1. hexagonal In3Ir2La3 [P-62m, no. 189]: DFT-r2SCAN electrons per atom (filled shells, In 5s) 1.2, band centre from the Fermi level (filled shells, In 5s) -5.46 eV, electrons per atom (filled shells, In 5p) 1.9, band centre from the Fermi level (filled shells, In 5p) -2.26 eV
2. triclinic C18H32CuN2O16 [P-1, no. 2]: r2SCAN+rVV10 electrons per atom (filled shells, C 2p) 2.5, band centre from the valence band top (filled shells, C 2p) -5.74 eV, electrons per atom (filled shells, O 2p) 4.9, band centre from the valence band top (filled shells, O 2p) -4.06 eV
3. tetragonal Ir9NiMn2 [P4/mmm, no. 123]: DFT-r2SCAN electrons per atom (filled shells, Mn 3d) 5.6, band centre from the Fermi level (filled shells, Mn 3d) -3.03 eV, electrons per atom (filled shells, Ni 3d) 8.7, band centre from the Fermi level (filled shells, Ni 3d) -2.61 eV, electrons per atom (filled shells, Ir 5d) 7.9, band centre from the Fermi level (filled shells, Ir 5d) -3.66 eV
4. monoclinic PtFe3Sb8 [P2/m, no. 10]: DFT-r2SCAN electrons per atom (filled shells, Sb 5p) 3.3, band centre from the Fermi level (filled shells, Sb 5p) -3.25 eV
5. tetragonal Al3Ba5F19 [I4/m, no. 87]: DFT-r2SCAN electrons per atom (filled shells, Ba 5p) 5.9, band centre from the valence band top (filled shells, Ba 5p) -8.51 eV, electrons per atom (filled shells, Al 3p) 0.5, band centre from the valence band top (filled shells, Al 3p) -3.11 eV, electrons per atom (filled shells, F 2p) 5.8, band centre from the valence band top (filled shells, F 2p) -1.56 eV
6. Cs3KTh2S6 [C2/m]: r2SCAN+rVV10 electrons per atom (filled shells, Cs 5p) 6.0, band centre from the valence band top (filled shells, Cs 5p) -7.96 eV, electrons per atom (filled shells, K 3p) 6.0, band centre from the valence band top (filled shells, K 3p) -12.33 eV, electrons per atom (filled shells, Th 6d) 2.2, electrons per atom (filled shells, Th 5f) 0.6
7. tetragonal CuIr2Ta [I4/mmm, no. 139]: DFT-r2SCAN electrons per atom (filled shells, Ta 5d) 3.9, band centre from the Fermi level (filled shells, Ta 5d) -3.38 eV, electrons per atom (filled shells, Ir 5d) 8.0, band centre from the Fermi level (filled shells, Ir 5d) -3.06 eV, electrons per atom (filled shells, Cu 3d) 9.7, band centre from the Fermi level (filled shells, Cu 3d) -2.87 eV
8. monoclinic ReCsOF6 [P21/c, no. 14]: DFT-r2SCAN electrons per atom (filled shells, F 2p) 5.5, band centre from the valence band top (filled shells, F 2p) -2.22 eV
9. cubic Ga16Ir7Sc6 [Fm-3m, no. 225]: DFT-r2SCAN electrons per atom (filled shells, Sc 3d) 1.9, band centre from the Fermi level (filled shells, Sc 3d) -2.29 eV, electrons per atom (filled shells, Ir 5d) 8.0, band centre from the Fermi level (filled shells, Ir 5d) -3.30 eV, electrons per atom (filled shells, Ga 4s) 1.1, band centre from the Fermi level (filled shells, Ga 4s) -7.40 eV
10. monoclinic RhCrCs2S4 [C2/c, no. 15]: r2SCAN+rVV10 electrons per atom (filled shells, Cs 5p) 6.0, band centre from the valence band top (filled shells, Cs 5p) -8.83 eV, electrons per atom (filled shells, Cr 3d) 5.1, band centre from the valence band top (filled shells, Cr 3d) -3.03 eV, electrons per atom (filled shells, Rh 4d) 8.0, band centre from the valence band top (filled shells, Rh 4d) -2.94 eV
11. hexagonal Al2Sc [P63/mmc, no. 194]: DFT-r2SCAN electrons per atom (filled shells, Sc 3d) 1.9, band centre from the Fermi level (filled shells, Sc 3d) -1.47 eV, electrons per atom (filled shells, Al 3p) 2.4, band centre from the Fermi level (filled shells, Al 3p) -3.47 eV
12. monoclinic AlAg3La2 [Cm, no. 8]: DFT-r2SCAN electrons per atom (filled shells, Al 3p) 2.4, band centre from the Fermi level (filled shells, Al 3p) -1.91 eV
13. hexagonal AlPtTh [P-62m, no. 189]: DFT-r2SCAN electrons per atom (filled shells, Th 6d) 2.8, band centre from the Fermi level (filled shells, Th 6d) -2.97 eV, electrons per atom (filled shells, Th 5f) 0.6, band centre from the Fermi level (filled shells, Th 5f) -2.21 eV, electrons per atom (filled shells, Pt 5d) 8.8, band centre from the Fermi level (filled shells, Pt 5d) -4.18 eV
14. tetragonal Ni4La3P4O2 [I4/mmm, no. 139]: DFT-r2SCAN electrons per atom (filled shells, La 5d) 1.7, band centre from the Fermi level (filled shells, La 5d) -3.44 eV, electrons per atom (filled shells, La 4f) 0.2, band centre from the Fermi level (filled shells, La 4f) -2.87 eV, electrons per atom (filled shells, Ni 3d) 8.9, band centre from the Fermi level (filled shells, Ni 3d) -2.37 eV
15. monoclinic K2Ni(CO3)2·4H2O [P21/c, no. 14]: r2SCAN+U+rVV10 electrons per atom (filled shells, K 3p) 6.0, band centre from the valence band top (filled shells, K 3p) -11.74 eV, electrons per atom (filled shells, Ni 3d) 8.2, band centre from the valence band top (filled shells, Ni 3d) -2.35 eV, electrons per atom (filled shells, H 1s) 0.4, band centre from the valence band top (filled shells, H 1s) -7.59 eV
16. Ho3NSe3 [C2/c]: DFT-r2SCAN electrons per atom (filled shells, Ho 5d) 1.6, band centre from the valence band top (filled shells, Ho 5d) -2.28 eV, electrons per atom (filled shells, N 2p) 4.1, band centre from the valence band top (filled shells, N 2p) -1.82 eV, electrons per atom (filled shells, Se 4p) 4.7, band centre from the valence band top (filled shells, Se 4p) -2.05 eV
17. RbK2Cu3Sb2 [R-3m]: r2SCAN+rVV10 electrons per atom (filled shells, Sb 5s) 1.7, band centre from the valence band top (filled shells, Sb 5s) -8.56 eV, electrons per atom (filled shells, Sb 5p) 4.4, band centre from the valence band top (filled shells, Sb 5p) -1.59 eV
18. monoclinic AgPd6As [C2/m, no. 12]: DFT-r2SCAN electrons per atom (filled shells, Pd 4d) 9.3, band centre from the Fermi level (filled shells, Pd 4d) -2.53 eV, electrons per atom (filled shells, Ag 4d) 9.8, band centre from the Fermi level (filled shells, Ag 4d) -4.33 eV, electrons per atom (filled shells, As 4s) 1.6, band centre from the Fermi level (filled shells, As 4s) -12.00 eV
19. tetragonal UPaS4 [I41/amd, no. 141]: DFT-r2SCAN electrons per atom (filled shells, Pa 6d) 2.5, electrons per atom (filled shells, Pa 5f) 1.7, band centre from the Fermi level (filled shells, Pa 5f) -2.26 eV, electrons per atom (filled shells, U 6d) 2.1, electrons per atom (filled shells, U 5f) 3.1, band centre from the Fermi level (filled shells, U 5f) -0.56 eV
20. BaSrPdIn [R3m]: r2SCAN+rVV10 electrons per atom (filled shells, In 5p) 2.7, band centre from the Fermi level (filled shells, In 5p) -1.72 eV
21. orthorhombic ordered Ba0.5Sr0.5Zn2 [Immm, no. 71]: DFT-r2SCAN electrons per atom (filled shells, Ba 5p) 6.0, band centre from the Fermi level (filled shells, Ba 5p) -13.85 eV, electrons per atom (filled shells, Zn 3d) 10, band centre from the Fermi level (filled shells, Zn 3d) -7.36 eV
22. monoclinic Ni3Mn4Sc2C3 [C2/c, no. 15]: DFT-r2SCAN electrons per atom (filled shells, Sc 3d) 1.9, band centre from the Fermi level (filled shells, Sc 3d) -2.76 eV, electrons per atom (filled shells, Mn 3d) 5.7, band centre from the Fermi level (filled shells, Mn 3d) -2.82 eV, electrons per atom (filled shells, Ni 3d) 8.8, band centre from the Fermi level (filled shells, Ni 3d) -2.00 eV
23. B2 HgPr: DFT-r2SCAN electrons per atom (filled shells, Pr 5d) 2.5, band centre from the Fermi level (filled shells, Pr 5d) -1.61 eV, electrons per atom (filled shells, Hg 5d) 9.9, band centre from the Fermi level (filled shells, Hg 5d) -7.61 eV
24. Bi6AtO12 [R-3]: r2SCAN+rVV10 electrons per atom (filled shells, Bi 6s) 1.7, band centre from the valence band top (filled shells, Bi 6s) -8.28 eV, electrons per atom (filled shells, Bi 6p) 1.3, band centre from the valence band top (filled shells, Bi 6p) -3.84 eV, electrons per atom (filled shells, At 6p) 1.8, band centre from the valence band top (filled shells, At 6p) -5.96 eV
25. Sr3Pd2Cu4 [C2/m]: DFT-r2SCAN electrons per atom (filled shells, Pd 4d) 9.7, band centre from the Fermi level (filled shells, Pd 4d) -2.76 eV, electrons per atom (filled shells, Cu 3d) 9.9, band centre from the Fermi level (filled shells, Cu 3d) -2.72 eV
26. monoclinic CH8BLiN2O [C2/c, no. 15]: r2SCAN+rVV10 electrons per atom (filled shells, B 2p) 2.9, band centre from the valence band top (filled shells, B 2p) -1.09 eV, electrons per atom (filled shells, C 2p) 1.6, band centre from the valence band top (filled shells, C 2p) -5.69 eV, electrons per atom (filled shells, O 2p) 4.8, band centre from the valence band top (filled shells, O 2p) -2.54 eV
27. tetragonal Ru2YCaSi2 [P4mm, no. 99]: DFT-r2SCAN electrons per atom (filled shells, Y 4d) 2.0, band centre from the Fermi level (filled shells, Y 4d) -2.45 eV, electrons per atom (filled shells, Ru 4d) 7.6, band centre from the Fermi level (filled shells, Ru 4d) -2.63 eV, electrons per atom (filled shells, Si 3p) 3.0, band centre from the Fermi level (filled shells, Si 3p) -3.28 eV
28. orthorhombic GaLa2SbO7 [Imma, no. 74]: DFT-r2SCAN electrons per atom (filled shells, O 2p) 4.9, band centre from the valence band top (filled shells, O 2p) -2.22 eV
29. CsNiPdF5 [Imma]: r2SCAN+U electrons per atom (filled shells, Cs 5p) 6.0, band centre from the valence band top (filled shells, Cs 5p) -7.12 eV, electrons per atom (filled shells, Ni 3d) 8.1, band centre from the valence band top (filled shells, Ni 3d) -3.35 eV, electrons per atom (filled shells, Pd 4d) 8.4, band centre from the valence band top (filled shells, Pd 4d) -2.17 eV
30. monoclinic CrAg3F7 [Cm, no. 8]: r2SCAN+U electrons per atom (filled shells, Ag 4d) 9.7, band centre from the Fermi level (filled shells, Ag 4d) -1.73 eV, electrons per atom (filled shells, Cr 3d) 3.8, band centre from the Fermi level (filled shells, Cr 3d) -2.60 eV, electrons per atom (filled shells, F 2p) 5.6, band centre from the Fermi level (filled shells, F 2p) -4.24 eV
31. monoclinic BiGeF7 [P21, no. 4]: DFT-r2SCAN electrons per atom (filled shells, Bi 6s) 1.9, band centre from the valence band top (filled shells, Bi 6s) -6.68 eV, electrons per atom (filled shells, Bi 6p) 0.9, band centre from the valence band top (filled shells, Bi 6p) -4.03 eV, electrons per atom (filled shells, Ge 4s) 0.5, band centre from the valence band top (filled shells, Ge 4s) -7.47 eV
32. monoclinic Rh5Ni5Co2 [C2/m, no. 12]: DFT-r2SCAN electrons per atom (filled shells, Co 3d) 7.6, band centre from the Fermi level (filled shells, Co 3d) -2.96 eV, electrons per atom (filled shells, Ni 3d) 8.7, band centre from the Fermi level (filled shells, Ni 3d) -2.18 eV, electrons per atom (filled shells, Rh 4d) 8.3, band centre from the Fermi level (filled shells, Rh 4d) -3.06 eV